Computed values

formula; space group; case; method; remark; result
AlHfC2; #123; (110)-oriented surface, film thickness 11.3 Å; r²SCAN+SOC; -; density of states within about 0.2 eV of the Fermi level 0.570 states/eV per atom
CdFrCl3; #194; -; PBEsol; -; "calculated widest gap near the Fermi level 3.567 eV; calculated gap between filled and empty levels 3.567 eV"
Bi2RhY; #129; (100)-oriented surface, film thickness 4.5 Å; PBEsol; -; density of states within about 0.2 eV of the Fermi level 0.313 states/eV per atom
RuCr2V3; #123; (101)-oriented surface, film thickness 11.0 Å; LDA; doubtful: it includes the strain energy of another functional's geometry; surface energy 3.74 J/m2
Au2Rb4O; #12; neutral Vac_Rb center (16-fold site), 35-atom supercell; HSE06; -; "calculated gap between filled and empty levels 0.564 eV; net spin moment of the cell 1 μB; largest spin moment on one atom 0.096 μB"
YBaB12; #123; -; MN15-L; -; density of states within about 0.4 eV of the Fermi level 0.068 states/eV per atom
Pd3Pt4TiSi8; #6; neutral Vac_Si center (site 7 of 8), 32-atom cell, chemical potentials of the pure elements; LDA; doubtful: it includes the strain energy of another functional's geometry; formation energy 1.97 eV
SnIrSc; #189; (10-10)-oriented surface, film thickness 19.5 Å; BEEF-vdW; -; calculated band gap 0.00 eV
CoRhSrSi2; #119; -; HSE06; -; density of states within about 0.4 eV of the Fermi level 0.237 states/eV per atom
MnSbSe2Br; Pnma; (001) surface, 12.7 Å film; PBEsol; not the ground state; net magnetic moment 1.00 μB/atom
Au7Ni; #225; -; WC; doubtful; density of states within about 0.4 eV of the Fermi level 0.517 states/eV per atom
CuScMg2; #99; Zn_Mg center (4-fold site), 5% Zn doping; EV93; -; density of states within about 0.4 eV of the Fermi level 0.621 states/eV per atom
Sr2IrPt3Ga4; P-4m2; neutral Ga vacancy (site 3 of 3), 30-atom cell, from the pure elements; HSE06; doubtful: it includes the strain energy of another functional's geometry; formation energy 2.44 eV
α-tungsten diphosphide; -; -; PBEsol; -; density of states within about 0.4 eV of the Fermi level 0.304 states/eV per atom
Co7CuAg2; Amm2; -; optPBE-vdW; -; "density of states within about 0.4 eV of the Fermi level 1.022 states/eV per atom; spin polarisation near the Fermi level -65.05 %; largest spin moment on one atom 1.706 μB"
Hf4GeSi; I422; neutral Ge-on-Si antisite, 24-atom cell, from the pure elements; SCAN+rVV10; doubtful: it includes the strain energy of another functional's geometry; formation energy 0.00 eV
In3BAs2Sb2; #1; Fe_In center (site 1 of 3), sublattice concentration 1/12; r²SCAN; doubtful; substitution energy 1.25 eV
Ag2Pt3; #166; neutral Vac_Ag center, 35-atom supercell; r²SCAN+D3(BJ)+SOC; -; density of states within about 0.4 eV of the Fermi level 0.759 states/eV per atom
Ga9TiSc2; #123; neutral Vac_Ga center (site 1 of 4), 24-atom supercell; HISS; -; density of states within about 0.4 eV of the Fermi level 0.285 states/eV per atom
HfMn2P2; I4/mmm; (100) surface, 3.8 Å film; PBEsol+SOC; -; net magnetic moment 1.18 μB/atom
Ni2Co2Ru; #12; (001)-oriented surface, film thickness 10.6 Å; r²SCAN; -; "density of states within about 0.2 eV of the Fermi level 1.015 states/eV per atom; spin polarisation near the Fermi level -43.49 %; largest spin moment on one atom 2.125 μB"
GaInLi2S4; #82; Ge_In center, sublattice concentration 1/4; PBEsol; doubtful; "net spin moment of the cell 0.109 μB; largest spin moment on one atom 0.021 μB"
Mo10WTiTa4; #65; -; r²SCAN; -; formation energy -0.15 eV/atom
Cu3Ni2Pt; #156; -; r²SCAN; "doubtful; without LO-TO splitting"; highest zone-center phonon frequency 276 cm-1
LaMg8; #139; (110)-oriented surface, film thickness 13.6 Å; HSEsol; -; calculated band gap 0.00 eV
Ta2Cr2O11; R-3m; sheet, 1 layer; N12-SX; -; electron affinity 6.18 eV
Hf2CSn; #160; (11-20)-oriented surface, film thickness 6.6 Å; HSE06; -; density of states within about 0.2 eV of the Fermi level 0.545 states/eV per atom
ZrRh8Sb2; Immm; neutral Sb vacancy, 33-atom cell, from the pure elements; r²SCAN+SOC; -; formation energy 4.06 eV
Ni6Pt3Pd; #6; -; MS1; -; "density of states within about 0.4 eV of the Fermi level 0.610 states/eV per atom; spin polarisation near the Fermi level -31.62 %; largest spin moment on one atom 1.100 μB"
Ga2Ag3Au8; #65; (110)-oriented surface, film thickness 20.9 Å; r²SCAN; -; work function 4.66 eV
Ti2ZnN; P63/mmc; Au substituting for Ti, 6.25% Au; HSE06; -; density of states within about 0.4 eV of the Fermi level 0.350 states/eV per atom
CuAuSeS3; #11; (001)-oriented surface, film thickness 15.3 Å; r²SCAN; -; ionization energy 5.17 eV